Calculated properties

Ca4HgSe5 (R-3m) | r2SCAN meta-GGA | mean electron effective mass 0.81 electron masses
InScGe2O7 (C2) | DFT (PBEsol) | mean electron effective mass 0.37 electron masses
C20H16Br2 (P-1) | DFT-LDA | mean electron effective mass 1.71 electron masses
C10H10Br2N2 (P-1), at 2 GPa | HSE06+D3(BJ) | mean electron effective mass 1.69 electron masses
CdZnGeSe4 (I-4) | DFT-LDA | mean electron effective mass 0.09 electron masses
SrCaZr2O6 (I-42m) | r²SCAN+rVV10 | mean electron effective mass 0.88 electron masses
SiS2 (P6_322) | r2SCAN meta-GGA | mean electron effective mass 0.46 electron masses
C4H4GaI3N2 (P-1), (010)-plane biaxial strain: -3.6% | r²SCAN+D4 (remark: doubtful) | mean electron effective mass 4.00 electron masses
KNbO3 (P4mm), +5.4% shear strain between [110] and [001] | r2SCAN meta-GGA (remark: doubtful: the cells may differ in a second way, such as a distortion that only some of them made, so their differences needn't come from the stated change) | mean electron effective mass 0.56 electron masses
CdH2 (Pbcn) | DFT (PBEsol) | mean electron effective mass 0.24 electron masses
InSbSSe2 (P3m1) | r²SCAN+rVV10 | mean electron effective mass 0.17 electron masses
α-Mg2C3, external pressure of 3 GPa | r2SCAN meta-GGA | mean electron effective mass 0.46 electron masses